Calculated properties

compound & space group & functional & result \\
\hline
Hf$_{2}$MgZr & P4/mmm, tetragonal & r2SCAN & mean Bader charge (Mg) 1.26 e; mean Bader charge (Hf) -0.92 e; mean Bader charge (Zr) 0.57 e \\
Cm$_{2}$TeS$_{2}$ & P$\bar{3}$m1, trigonal & r2SCAN+rVV10 & mean Bader charge (Cm) 1.80 e; mean Bader charge (Te) -1.18 e; mean Bader charge (S) -1.21 e \\
La$_{4}$Ni$_{3}$Pd & Pmm2, orthorhombic & r2SCAN & interband ε2 (0.5 eV) 39; interband ε2 (0.75 eV) 27; interband ε2 (1 eV) 23; interband ε2 (1.25 eV) 22; interband ε2 (1.5 eV) 24; interband ε2 (2 eV) 20 \\
Li$_{4}$O$_{5}$Te & P$\bar{1}$, triclinic & r2SCAN & elastic constant (C24) -25.8 GPa; elastic constant (C25) 16.5 GPa; elastic constant (C26) 13.1 GPa; elastic constant (C34) 12.5 GPa; elastic constant (C35) -16.6 GPa; elastic constant (C36) 15.7 GPa \\
NiPd$_{3}$Sn$_{4}$Sr$_{2}$ & P$\bar{4}$m2, tetragonal & r2SCAN & mean Bader basin volume (Sr) 19.5 Å³; mean Bader basin volume (Ni) 18.2 Å³; mean Bader basin volume (Pd) 24.2 Å³; mean Bader basin volume (Sn) 24.4 Å³ \\
cubic BaO$_{3}$Sn & - & r2SCAN + SOC & valence split off energy 0.018 eV; valence spin splitting 0.00 meV; valence spin splitting coefficient α 0.00 eV Å; conduction spin splitting 0.00 meV; conduction spin splitting coefficient α 0.00 eV Å \\
C16H22N2 & P-1 & HSE06 & calculated least direct gap 4.25 eV; calculated band gap with spin-orbit coupling 4.15 eV \\
CuGa$_{2}$Zr$_{6}$ & P$\bar{6}$2m, hexagonal & r2SCAN & reflectance (450 nm) 50 %; reflectance (550 nm) 58 %; reflectance (633 nm) 58 %; reflectance (650 nm) 57 % \\
C$_{4}$H$_{14}$Cl$_{4}$HgN$_{2}$ & P2$_{1}$/c, monoclinic & r2SCAN+rVV10 & shear modulus 8.1 GPa; Young's modulus 21.6 GPa; Poisson ratio 0.34; density 2.68 g/cm³; hydrostatic bulk modulus 21.5 GPa; universal anisotropy index 1.2 \\
Ba2Ag3In4Ga & P-4m2 & r2SCAN & width of hyperbolic range 0.00 eV; mean interband ε2 from 800 to 2500 nm 34 \\
Li$_{3}$MgNi$_{3}$O$_{8}$ & P1, triclinic & r2SCAN+U & hole mass (at 17° from c) 1.2 m_e; hole mass (at 19° from [110]) 2.5 m_e; hole mass (along [1−10]) 20 m_e \\
SSe & P1, triclinic & r2SCAN+rVV10 & elastic constant (C24) -4.9 GPa; elastic constant (C25) -0.2 GPa; elastic constant (C26) 0.0 GPa; elastic constant (C34) -1.3 GPa; elastic constant (C35) 0.6 GPa; elastic constant (C36) -0.2 GPa \\
C18H12N2O4Zn & P-1 & r2SCAN+rVV10 & volume 10.8 Å³ per atom \\
PtInGa & P-62m & r2SCAN & mean Bader charge (Pt) -1.32 e; mean Bader charge (In) 0.80 e; mean Bader charge (Ga) 0.52 e \\
AcTe$_{6}$Tl$_{3}$Y$_{2}$ & C2/m, monoclinic & r2SCAN+rVV10 & mean Bader basin volume (Tl) 32.6 Å³; mean Bader basin volume (Y) 16.9 Å³; mean Bader basin volume (Ac) 27.1 Å³; mean Bader basin volume (Te) 45.5 Å³ \\
Cu$_{2}$FeS$_{8}$Zr$_{3}$ & R$\bar{3}$m, rhombohedral & r2SCAN & mean Bader basin volume (Cu) 14.0 Å³; mean Bader basin volume (Fe) 10.9 Å³; mean Bader basin volume (Zr) 12.5 Å³; mean Bader basin volume (S) 25.0 Å³ \\